A sheet of BiSb3Te5Se was studied in revPBE (remark: doubtful: it includes the strain energy of another functional's geometry), where its energy of mixing from BiSb3Te6 and BiSb3Se6 as such sheets equals 9.707 meV/atom.
Within PET-MAD-S 1.6 (machine-learned potential), a neutral Ta-on-Ti antisite (Ta_Ti) in orthorhombic ordered TiTa0.5Nb0.5Al6 [#47] (32-atom supercell, elemental reference states) is found to have a defect formation energy of 0.21 eV.